Simulation summary

TiB (space group Pnma) by DFT-PBE -> calculated electronic band gap 0.00 eV [experimental value: band gap 0 eV (a metal, no gap)]